{"formula": "Ba3 Ga1 N3", "sg": "P6_3/m, No. 176", "xc": "DFT-r2SCAN", "calculated energy gap [eV]": 0.63}